Mg<sub>7</sub>Zn [P-6m2], under uniaxial strain of -1% in the [1-100] direction
functional: SevenNet-0 (machine-learned potential)
strain-induced change in total energy: 0.178 meV atom⁻¹
uniaxial stress (tension positive): -0.255 GPa

Al5Sb3Te3 [Pmm2], +1.5% biaxial strain in the (001) plane
functional: DFT (PBEsol)
strain-induced change in total energy: 2.799 meV atom⁻¹
⟨σ<sub>∥</sub>⟩ (tension positive): 0.968 GPa

MgHg<sub>5</sub>Te<sub>6</sub> [P3m1], under uniaxial strain of +1% in the [11-20] direction
functional: PBEsol+D3(BJ)
strain-induced change in total energy: 0.471 meV atom⁻¹
uniaxial stress (tension positive): 0.423 GPa

Mo2Al3 [I4/mmm], +1.2% biaxial strain in the (001) plane
functional: PET-MAD-S 1.6 (machine-learned potential)
strain-induced change in total energy: 3.779 meV atom⁻¹
⟨σ<sub>∥</sub>⟩ (tension positive): 3.267 GPa

Ta<sub>7</sub>Mo [P4/mmm], +2% biaxial strain in (001), no Poisson relaxation
functional: DFT (PBEsol)
remark: doubtful
strain-induced change in total energy: 19.39 meV atom⁻¹

ZrTeSe<sub>4</sub> [C2/m], +3% biaxial strain in (100), no Poisson relaxation
functional: DFT (LDA)
strain-induced change in total energy: 17.66 meV atom⁻¹
⟨σ<sub>∥</sub>⟩ (tension positive): 3.460 GPa

Sc<sub>2</sub>Si<sub>4</sub>O<sub>11</sub> [P-1], under uniaxial strain of -1.6% in the [100] direction
functional: r2SCAN+D3(BJ)
strain-induced change in total energy: 1.679 meV atom⁻¹
uniaxial stress (tension positive): -2.139 GPa

Ti<sub>3</sub>InN [Pm-3m], +2.4% biaxial strain in (111), no Poisson relaxation
functional: DFT (r2SCAN)
strain-induced change in total energy: 16.16 meV atom⁻¹
⟨σ<sub>∥</sub>⟩ (tension positive): 7.384 GPa

Mg3ZnPb2S4Se2 [P1], +1.5% biaxial strain in the (001) plane
functional: DFT (r2SCAN)
strain-induced change in total energy: 1.898 meV atom⁻¹
⟨σ<sub>∥</sub>⟩ (tension positive): 0.816 GPa

monoclinic Pt<sub>3</sub>Si, -1.5% isotropic strain within the (001) plane
functional: CHGNet 0.3.0 (machine-learned potential)
strain-induced change in total energy: 2.164 meV atom⁻¹
⟨σ<sub>∥</sub>⟩ (tension positive): -1.367 GPa

TiS<sub>3</sub> [P2<sub>1</sub>/m], sheared by +3.6% between the [100] and [010] axes
functional: DFT (LDA)
strain-induced change in total energy: 1.997 meV atom⁻¹
τ<sub>shear</sub>: 1.081 GPa

hexagonal close-packed Ru, -1.6% isotropic strain within the (0001) plane
functional: MS-PBEl
remark: doubtful
strain-induced change in total energy: 16.93 meV atom⁻¹

Na2VS2F [C2/m], +3.38% shear strain between [010] and [100]
functional: hybrid DFT (HSE06)
strain-induced change in total energy: 2.262 meV atom⁻¹
τ<sub>shear</sub>: 1.302 GPa

C<sub>8</sub>H<sub>6</sub>S<sub>2</sub> [P2<sub>1</sub>/c], under uniaxial strain of -1.5% in the [001] direction
functional: PET-OMat-S+D3(BJ) (machine-learned potential)
strain-induced change in total energy: 0.055 meV atom⁻¹
uniaxial stress (tension positive): -0.041 GPa

Ga<sub>5</sub>N<sub>3</sub>P<sub>2</sub> [R3m], +1.5% isotropic strain within the (0001) plane
functional: SevenNet-l3i5 (machine-learned potential)
strain-induced change in total energy: 3.284 meV atom⁻¹
⟨σ<sub>∥</sub>⟩ (tension positive): 2.319 GPa

In<sub>3</sub>GaTe<sub>4</sub>, ultrathin sheet, uniaxial strain ε<sub>xx</sub> = +1.5%, x ∥ shortest lattice vector
functional: DFT (PBEsol)
strain-induced change in total energy: 1.152 meV atom⁻¹
uniaxial membrane stress (negative in compression): 0.649 N/m

Cd<sub>4</sub>S<sub>2</sub>SeTe [P3m1], under uniaxial strain of -2% in the [0001] direction
functional: Stillinger-Weber (force field)
strain-induced change in total energy: 3.043 meV atom⁻¹
uniaxial stress (tension positive): -1.763 GPa

Ti<sub>6</sub>Co<sub>5</sub>Ir [Immm], under uniaxial strain of +2% in the [010] direction
functional: PET-OMat-S (machine-learned potential)
strain-induced change in total energy: 2.437 meV atom⁻¹
uniaxial stress (tension positive): 2.821 GPa

CsLaCdTe<sub>3</sub> [Cmcm], under uniaxial strain of +0.75% in the [100] direction
functional: DFT (PBEsol)
strain-induced change in total energy: 0.225 meV atom⁻¹
uniaxial stress (tension positive): 0.279 GPa

Sr<sub>2</sub>Pt<sub>4</sub>AgSb<sub>3</sub> [P-4m2], -4.5% [001] uniaxial strain, lateral dimensions fixed
functional: PET-MAD-S 1.6 (machine-learned potential)
strain-induced change in total energy: 20.86 meV atom⁻¹
uniaxial stress (tension positive): -6.822 GPa

double perovskite Sr<sub>2</sub>AlNbO<sub>6</sub>, -1.5% isotropic strain within the (001) plane
functional: PET-OMat-S (machine-learned potential)
strain-induced change in total energy: 5.620 meV atom⁻¹
⟨σ<sub>∥</sub>⟩ (tension positive): -5.005 GPa

Sn6Ge5Si [P3m1], -0.8% biaxial strain in the (0001) plane
functional: DFT (r2SCAN)
remark: doubtful
strain-induced change in total energy: 1.422 meV atom⁻¹

Ca8Pd6CuAg [Fmm2], -3% biaxial strain in the (100) plane
functional: CHGNet 0.3.0 (machine-learned potential)
strain-induced change in total energy: 5.662 meV atom⁻¹
⟨σ<sub>∥</sub>⟩ (tension positive): -1.272 GPa

Pt2CoNiAl6 [Pm], +3% biaxial strain in the (001) plane
functional: PET-OMat-S (machine-learned potential)
strain-induced change in total energy: 19.84 meV atom⁻¹
⟨σ<sub>∥</sub>⟩ (tension positive): 6.800 GPa

SrIn<sub>2</sub>SnO<sub>6</sub> [R-3], +0.5% isotropic strain within the (0001) plane
functional: SevenNet-l3i5 (machine-learned potential)
strain-induced change in total energy: 0.639 meV atom⁻¹
⟨σ<sub>∥</sub>⟩ (tension positive): 1.255 GPa

Sr<sub>4</sub>CaZn [P4/mmm], -2.4% isotropic strain within the (001) plane
functional: PET-MAD-S 1.6 (machine-learned potential)
strain-induced change in total energy: 4.370 meV atom⁻¹
⟨σ<sub>∥</sub>⟩ (tension positive): -0.675 GPa

Hf<sub>3</sub>CdC<sub>2</sub> [P6<sub>3</sub>/mmc], +2.4% isotropic strain within the (11-20) plane
functional: DFT (r2SCAN)
remark: doubtful
strain-induced change in total energy: 17.10 meV atom⁻¹

SrRuFeO<sub>6</sub> [P-31c], -3% isotropic strain within the (0001) plane
functional: DFT (r2SCAN)
remark: doubtful: two programs disagree under PBEsol
strain-induced change in total energy: 19.16 meV atom⁻¹

In<sub>5</sub>PAs<sub>4</sub> [Imm2], +0.75% isotropic strain within the (100) plane
functional: DFT (r2SCAN)
strain-induced change in total energy: 1.126 meV atom⁻¹
⟨σ<sub>∥</sub>⟩ (tension positive): 0.880 GPa

LiO<sub>2</sub>Br [P4<sub>2</sub>/ncm], +2.4% biaxial strain in (001), no Poisson relaxation
functional: DFT (LDA)
remark: doubtful: it relaxed to a cell whose proportions differ from the given one's by over 8%
strain-induced change in total energy: 4.647 meV atom⁻¹
⟨σ<sub>∥</sub>⟩ (tension positive): 2.366 GPa

U2RuGa8 [P4/mmm], +2.4% uniaxial strain along [001]
functional: PET-OMat-S (machine-learned potential)
remark: not the ground state
strain-induced change in total energy: 3.716 meV atom⁻¹
uniaxial stress (tension positive): 2.526 GPa

D019 MoCo<sub>3</sub> [P6<sub>3</sub>/mmc], under uniaxial strain of -1% in the [1-100] direction
functional: SevenNet-0 (machine-learned potential)
strain-induced change in total energy: 0.778 meV atom⁻¹
uniaxial stress (tension positive): -2.180 GPa